DFT results

Crystal  Symmetry  Case  Method  Surface energy per unit area [J m⁻²]
Ge4Ni15V  P4/mmm  (112) face, without spin polarization  r²SCAN  2.2
B2CCe  R-3m  (0001) face  r²SCAN  1.7